Computed values

With r²SCAN, we obtain for an O atom (bonded to 1 In, 1 Ga and 1 Zn at 1.87 to 2.12 Å) in amorphous InGaZnO4 (cooled at 3 K/ps) (defect-free, quenched sample 5) (remark: such values missed their lab check; a learned potential made the glass) a ¹⁷O QCC (C_Q) of 4.18 MHz and an electric field gradient asymmetry parameter of 0.85.